- gaseous 1-isopropylcyclopentadiene (iPrCpH), C atom (bonded to 3 C), isolated molecule: RPBE ΔSCF on r2SCAN+rVV10 geometries binding energy Eb of the carbon 1s level with respect to the vacuum level on a scale anchored to one measured peak 289.74 eV, C 1s binding energy shift relative to C bonded to 4 H in gas-phase CH4 -1.10 eV
- bare CoSi2(111), ending in a Si-Co-Si trilayer, C atom (bonded to H, O and 2 C) of intact adsorbed AlMe2(OiPr), coverage 0.91 per nm²: RPBE ΔSCF on r2SCAN+rVV10 geometries (remark: its lab check passed, but had no case like this; at best metastable, as a reacted form is lower) C 1s core-electron binding energy (CEBE) from EF on a scale anchored to one measured line 286.08 eV
- α-cristobalite SiO2(101) with 4.9 Q³ silanols/nm², C atom (bonded to 3 H and C; one of 4 alike) of intact adsorbed Ti(OEt)4, surface coverage 0.61 nm⁻²: HSE06 ΔSCF on r2SCAN+rVV10 geometries (remark: its lab check passed, but had no case like this) carbon 1s ionisation energy referred to the adsorbate-free surface's vacuum level after calibration against a single measured line 290.04 eV
- Si(100)-(2×1):H with H–Si–Si–H dimers, C atom (in C10H24MoN3; bonded to N and 3 C; one of 2 alike) of the adsorbed product of the step Si-H* + Mo(NtBu)2(NMe2)2 → Si-Mo(NtBu)2(NMe2)* + HNMe2, surface coverage 0.85 nm⁻²: HSE06 ΔSCF on r2SCAN+rVV10 geometries (remark: its lab check passed, but had no case like this; the product may have lower forms) carbon 1s ionisation energy referred to the adsorbate-free surface's vacuum level after calibration against a single measured line 290.79 eV